Calculated properties

With vdW-DF-C09, we obtain for the (001) surface of Ta2NbSi6 [C222] (6.6 Å film) an electron work function of 4.22 eV.
With r2SCAN meta-GGA, we obtain for a sheet of MoWS4 [C2/m] (2 layers) an ionization potential (IP) of 5.54 eV.
With MACE-MPA-0 (machine-learned potential), we obtain for a neutral K vacancy in K2SbNbO6 [Pmm2] (40-atom cell, from the pure elements) a formation energy E_f of 3.98 eV.
Calculations on a Fe3Ni2(100) slab [C2/m, No. 12] (17.0 Å thick film) with AM05 yield an electron work function of 4.19 eV.
With r2SCAN meta-GGA, we obtain for ZrSSe [Cm] a calculated smallest direct gap of 1.010 eV.
Calculations on the (100) surface of α-KHF2 [I4/mcm] (14.0 Å film) with DFT (PBEsol) yield an ionization potential (IP) of 8.30 eV.
With DFT-LDA, we obtain for a sheet of InSbTe3 [R3m] (2 layers) (remark: doubtful) a density of states N(E) averaged over approximately EF ± 0.2 eV of 0.122 states/eV per atom.
Calculations on the point defect Y_Mg (site 1 of 2) in ordered Mg0.5Zn0.5O [Cm, No. 8] (sublattice concentration 1/9) with r2SCAN meta-GGA yield a lattice parameter a of 5.706 Å, a unit-cell parameter b of 9.873 Å, a length of lattice vector c of 5.211 Å, an average distance from the dopant site to its 4 nearest neighbors of 2.141 Å and a volumetric strain based on volume per atom of 3.493 %.
Calculations on NaSr3IrO6 [R-3c] with PW91 (remark: doubtful: it includes the strain energy of another functional's geometry) yield an E_form of -2.17 eV/atom.
With DFT (PBEsol), we obtain for an AgAl3(11-20) slab [P-6m2, No. 187] (7.2 Å thick film) a specific surface energy of 1.08 J m⁻².
Calculations on a two-dimensional structure of YOI [P4/nmm, No. 129] (1L nanosheet) with DFT-LDA (remark: doubtful: it includes the strain energy of another functional's geometry) yield an E_form of -3.14 eV/atom.
Calculations on the point defect P_S in ordered AlSe0.5S0.5 [P-6m2, No. 187] (sublattice concentration 1/8) with r2SCAN+D3(BJ) (remark: doubtful: it includes the strain energy of another functional's geometry) yield a ΔE_sub of 2.23 eV.
With HSE03, we obtain for the neutral point defect V_Se (site 3 of 4) in Hg4TiGeSe8 [C2, No. 5] (28 atoms/cell) a calculated largest energy gap near the Fermi level of 1.552 eV and a calculated energy separation between the highest filled and lowest empty states of 1.552 eV.
Calculations on the (11-20) surface of Na3YCl6 [R-3] (3.5 Å film) with DFT (PBE) yield an ionization potential (IP) of 6.50 eV.
With DFT (PBEsol), we obtain for a rock-salt AlN(001) slab (18.2 Å thick film) an ionization potential (IP) of 4.80 eV. Experimentally, AlN (P63mc) has an ionisation energy of 9.5 eV (air-exposed epitaxial film, unchanged after sputter and anneal, synchrotron ARUPS).
Calculations on the point defect Cr_Mo in Mo (sublattice concentration 1/32) with MACE-MPA-0 (machine-learned potential) yield a ΔE_sub of 0.30 eV.
With BLYP+D3, we obtain for the neutral point defect S_i in ordered GaTe0.25Se0.625S0.125 [Pm, No. 6] (32 atoms/cell) a calculated largest energy gap near the Fermi level of 0.707 eV and a calculated energy separation between the highest filled and lowest empty states of 0.707 eV.
With r2SCAN meta-GGA, we obtain for a Ga2BSbAs2(11-20) slab [P3m1, No. 156] (9.7 Å thick film) a specific surface energy of 0.74 J m⁻².
Calculations on a Ge2SiC(11-20) slab [R3m, No. 160] (7.1 Å thick film) with rSCAN yield a density of states N(E) averaged over approximately EF ± 0.2 eV of 0.170 states/eV per atom.
Calculations on a BaCdPF(100) slab [P4/nmm, No. 129] (10.9 Å thick film) with DFT (PBEsol) yield an electron affinity χ of 2.70 eV.
With DFT (PBEsol), we obtain for As substituting for Se (site 2 of 2) in Se [C2] (under +2% of biaxial strain in the (11-20) plane, 1 in 24) a ΔE_sub of 0.29 eV.
Calculations on an α-LiBO2(010) slab (8.7 Å thick film) with AM05 yield an ionization potential (IP) of 6.38 eV.
Calculations on an YAlO3(11-20) slab [R-3c, No. 167] (10.6 Å thick film) with HSE06@PBE yield an electron affinity χ of 2.11 eV.
Calculations on the point defect W_Mo in TaMoS4 [P-6m2, No. 187] (sublattice concentration 1/4) with PBE+D3(BJ) yield a ΔE_sub of 0.14 eV.
With r2SCAN meta-GGA, we obtain for a Ga2NP(11-20) slab [P3m1, No. 156] (7.0 Å thick film) (remark: doubtful: it includes the strain energy of another functional's geometry) a specific surface energy of 0.45 J m⁻².
With vdW-DF, we obtain for Ba2TiNbO6 [P4/mmm, No. 123] a density of states N(E) averaged over approximately EF ± 0.4 eV of 0.231 states/eV per atom.
With DFT (PBE), we obtain for AlInGaSb3 [P1, No. 1] a cell volume per atom of 32.0 Å3/atom.
With DFT (PBEsol), we obtain for the point defect Mn_Li in LiH [R-3m, No. 166] ((111)-oriented, in-plane biaxial strain of -2.4%, 1 of 27 sites doped) (remark: doubtful) a length of lattice vector c of 6.927 Å.
Calculations on the neutral point defect V_Bi in GeBiSbSe4 [R3m, No. 160] (28 atoms/cell) with rev-vdW-DF2 yield an average outward movement of the atoms coordinating the defect site of -0.004 Å and a largest host-atom relaxation distance of 0.176 Å.
With DFT (PBEsol), we obtain for HfSnGe2O8 [Cm, No. 8] a calculated energy gap of 1.91 eV.
With DFT (PBE), we obtain for Al substituting for Nb in NbC [F-43m] (1 in 16) a lattice parameter a of 4.826 Å, an average distance from the dopant site to its 4 nearest neighbors of 2.051 Å and a volumetric strain based on volume per atom of -0.697 %.
With r2SCAN meta-GGA, we obtain for K2ReI4Cl2 [I4/mmm, No. 139] a magnetization M of 0.33 μ_B/atom.